First-principles data

| Crystal | Space group | System | Theory | Coherence fraction κC/κL at room temperature (MLIP, BTE) [%] | Relative contribution of four-phonon processes to the scattering of heat-carrying modes at room temperature, from the Boltzmann transport equation with a machine-learned potential [%] | κ-weighted median phonon MFP (MLIP, BTE, 300 K) [nm] | a-axis lattice thermal conductivity at room temperature (BTE, machine-learned potential) [W/mK] | Lattice thermal conductivity along the b axis at room temperature from the Boltzmann transport equation with a machine-learning potential [W/mK] | Phonon thermal conductivity along the c axis at room temperature from the BTE with an ML potential [W/mK] |
|---|---|---|---|---|---|---|---|---|---|
| AgZnSbSe4 | I-4 | temperature: 300 | Boltzmann equation in PET-MAD, on a structure that the potential relaxed and DFT didn't | 4.88 | 20.5 | 46.2 | 1.31 | 1.31 | 1.55 |